| compound | theory | interface energy [J/m²] |
|---|---|---|
| Zr<sub>5</sub>Pb<sub>3</sub>/4H-SiC(0001) | r²SCAN | 0.96 |
| Yb<sub>3</sub>Ge<sub>5</sub>/AlAs(001) | r²SCAN | 0.05 |
| Tl/SiGe(001) | r²SCAN | 0.73 |